Calculated properties

crystal; space group; method; result
YV6Sn2Ge4; P6/mmm; DFT (r2SCAN); "unscreened plasma energy of the conduction electrons 2.28 eV; lowest plasmon excitation energy 17.89 eV; absorptance averaged over the solar spectrum in the opaque limit 46 %; fraction of daylight transmitted by a 10-nm-thick film 26 %; hyperbolic bandwidth 0.00 eV; mean interband ε″ (800–2500 nm) 38"
FePSe; Pmn21; DFT (r2SCAN); "average atomic basin volume of iron from Bader analysis 10.1 Å³; average atomic basin volume of phosphorus from Bader analysis 16.1 Å³; average atomic basin volume of selenium from Bader analysis 18.6 Å³"
KTl2ReF8; P2/m; DFT (r2SCAN); effective electron mass at 3° to the ab-plane normal 21 m₀
Sr2Sc2Sn2O; I4/mmm; DFT (r2SCAN); "volume-normalized absorption cross section of a small nanosphere in water (400–700 nm) 15 μm²/μm³; volume-normalized absorption cross section of a small nanosphere in water (700–1350 nm) 5.6 μm²/μm³"
Sr2La4Sn3O2; I4/mmm; DFT (r2SCAN); "mean atoms-in-molecules (AIM) charge on Sr 1.40 e; mean atoms-in-molecules (AIM) charge on La 1.49 e; mean atoms-in-molecules (AIM) charge on Sn -1.96 e; mean atoms-in-molecules (AIM) charge on O -1.44 e"
Sc2ZrCo; P4/mmm; DFT (r2SCAN); "Drude plasma frequency 2.89 eV; root-mean-square Fermi velocity 3.09 ×10⁵ m/s; figure of merit ρ0λ 19.9 ×10⁻¹⁶ Ω m²; plasma frequency along the direction where it is lowest 1.82 eV; maximum plasma frequency 3.30 eV; ρλ along the most favorable axis 15.9 ×10⁻¹⁶ Ω m²"
Y6BiP3Se2; C2/m; DFT (r2SCAN); "minimum Y–P interatomic distance 2.77 Å; minimum Y–Se interatomic distance 2.95 Å; minimum Y–Bi interatomic distance 3.04 Å"
Sc4Ni3Ru; P4/mmm; DFT (r2SCAN); "main component Vzz of the EFG tensor at Ru 4.93 ×10²¹ V/m²; asymmetry parameter of the electric field gradient at Ru 0.00; modulus of the ruthenium nuclear quadrupole coupling e²Qq/h 54.8 MHz; position of the highest-frequency peak in the ruthenium NQR spectrum 16.4 MHz"